Computed values

1. BaPbNiO3 (space group Imm2), P = 2.5 GPa: DFT (PBE) (remark: doubtful) density of electronic states g(E) within roughly 0.2 eV on either side of the Fermi level 0.553 states/eV per atom
2. As4Se3S3, sheet: DFT (PBEsol) formation enthalpy -0.07 eV/atom